Simulation summary

We ran HSE06+SOC on holes in Ag₂InBSe₄ in I4̄ and found that its (S²σ/τ)_max at T = 300 K is 25 ×10¹⁰ W/(m K² s), its (S²σ/τ)_max at T = 600 K is 51 ×10¹⁰ W/(m K² s) and its (S²σ/τ)_max at T = 900 K is 64 ×10¹⁰ W/(m K² s).
We ran r2SCAN on SrY₂Se₃ in P3̄m1 and found that its ħω_max is 26 meV.
We ran r2SCAN+U on CoCrSbO6 in P42nm and found that its phonon free energy F_ph(50 K) is 79 meV per atom, its phonon free energy F_ph(100 K) is 79 meV per atom, its phonon free energy F_ph(200 K) is 73 meV per atom, its phonon free energy F_ph(298 K) is 62 meV per atom, its phonon free energy F_ph(600 K) is -7 meV per atom and its phonon free energy F_ph(1000 K) is -152 meV per atom.
We ran HSE06+SOC on Ag₂MgSnSe₄ in I4̄2m and found that its intrinsic S at 600 K is -559 uV/K and its intrinsic S at 900 K is -369 uV/K.
We ran r2SCAN+SOC on electrons in CaZn₂As₂ in P3̄m1 (remark: The undoped crystal's own electrons and holes change the coefficient by 10 μV/K or more up to 10¹⁸ per cm³ at 900 K, and the second set's often at heavier doping and lower temperature too. Those values hang on the gap, and on giving electrons and holes the same relaxation time. r2SCAN usually makes a gap too narrow. HSE06 gives these bands a gap of 1.18 eV) and found that its thermopower S with 1e+18 carriers/cm³ at 300 K is -391 uV/K, its thermopower S with 1e+19 carriers/cm³ at 300 K is -209 uV/K, its thermopower S with 1e+20 carriers/cm³ at 300 K is -104 uV/K and its thermopower S with 1e+21 carriers/cm³ at 300 K is -34 uV/K.
When NiSnTeO6 in P-31c is calculated with r2SCAN+U, the phonon free energy F_ph(50 K) is 74 meV per atom, the phonon free energy F_ph(100 K) is 73 meV per atom, the phonon free energy F_ph(200 K) is 66 meV per atom, the phonon free energy F_ph(298 K) is 53 meV per atom, the phonon free energy F_ph(600 K) is -22 meV per atom and the phonon free energy F_ph(1000 K) is -177 meV per atom.
When BaP in P-62m is calculated with r2SCAN and r2SCAN+rVV10 (remark: signs depend on the cell's orientation), the Pockels coefficient r11 is -0.27 pm/V.
When electrons in Ba₃HfSn₂O₉ in P3̄m1 is calculated with HSE06+SOC, the thermopower S with 1e+18 carriers/cm³ at 600 K is -435 uV/K, the thermopower S with 1e+19 carriers/cm³ at 600 K is -242 uV/K and the thermopower S with 1e+20 carriers/cm³ at 600 K is -86 uV/K.
We ran r2SCAN+rVV10 on LiOH·H₂O in C2/m (at 300 K) and found that its ω at 50% κ_ph accumulation (100 nm grains) is 108 1/cm and its ω at 90% κ_ph accumulation (100 nm grains) is 237 1/cm.
When Er₂Sn₂O₇ in Fd3̄m is calculated with r2SCAN, the closest Sn–O contact distance is 2.05 Å and the closest Er–O contact distance is 2.24 Å.
When CdZnSn2As4 in I-4 (at 600 K) is calculated with r2SCAN+rVV10, the κ_ph ∥ a is 4.5 W/(m K), the κ_lat (b axis) is 4.5 W/(m K) and the lattice thermal conductivity κ_l in the c direction is 4.5 W/(m K).
When PtGeSe₄ in C2/m is calculated with r2SCAN+rVV10, the ΔE_f is -0.37 eV atom⁻¹.
When electrons in LiInSi₂O₆ in C2/c is calculated with r2SCAN+SOC, the thermopower S with 1e+18 carriers/cm³ at 600 K is -487 uV/K, the thermopower S with 1e+19 carriers/cm³ at 600 K is -292 uV/K and the thermopower S with 1e+20 carriers/cm³ at 600 K is -120 uV/K.
We ran r2SCAN+SOC on holes in ScInO₃ in Pnma and found that its thermopower S with 1e+18 carriers/cm³ at 900 K is 769 uV/K, its thermopower S with 1e+19 carriers/cm³ at 900 K is 570 uV/K, its thermopower S with 1e+20 carriers/cm³ at 900 K is 374 uV/K and its thermopower S with 1e+21 carriers/cm³ at 900 K is 194 uV/K.
In the lab, YB4 (P4/mbm) shows a thermal conductivity of 29.2 W/(m K) (300 K) and a thermal conductivity of 29.16 W/(m K) (ceramic, 298 K, pressed and sintered, 22-30% porosity, converted to zero porosity, steady-state method). We ran r2SCAN on YB₄ in P4/mbm (at 300 K) (remark: metallic, and in good metals electrons carry most of the heat; the lattice part leaves out scattering by electrons, so may be too high) and found that its Wiedemann–Franz electronic thermal conductivity at 300 K is 39 W/(m K), its κ_ph ∥ a is 41 W/(m K), its κ_lat (b axis) is 41 W/(m K) and its lattice thermal conductivity κ_l in the c direction is 44 W/(m K).
When holes in ZnO in R3m is calculated with r2SCAN+SOC (remark: The undoped crystal's own electrons and holes change the coefficient by 10 μV/K or more up to 10¹⁸ per cm³ at 900 K, and the second set's often at heavier doping and lower temperature too. Those values hang on the gap, and on giving electrons and holes the same relaxation time. r2SCAN usually makes a gap too narrow. HSE06 gives these bands a gap of 2.47 eV), the (S²σ/τ)_max at T = 300 K is 14 ×10¹⁰ W/(m K² s), the (S²σ/τ)_max at T = 600 K is 37 ×10¹⁰ W/(m K² s) and the (S²σ/τ)_max at T = 900 K is 58 ×10¹⁰ W/(m K² s).